Calculated properties

formula & space group & functional & temperature coefficient of resistivity at 300 K [% per K] & electrical resistivity at 77 K [μΩ cm] & 8 nm wire resistivity at 300 K along the best of three axes [μΩ cm] & current-weighted carrier mean free path ℓ (300 K) [nm] & Drude relaxation time at 300 K [fs] & κ$_e$ (Wiedemann–Franz, 300 K) [W/m·K] \\
\hline
D022 TaGa$_3$ & - & r²SCAN & 0.36 & 4.4 & 70 & 21 & 29 & 26 \\
Ag1 La1 Ni1 & Cmcm, orthorhombic & r²SCAN & 0.35 & 8.0 & 45 & 4.4 & 8.0 & 19 \\
La1 Mg1 Si2 & I4$_1$/amd, tetragonal & r²SCAN & 0.38 & 3.6 & 45 & 12 & 18 & 26 \\
Nb2Se & C2/m & r²SCAN & 0.36 & 16 & 110 & 2.7 & 7.4 & 6.7 \\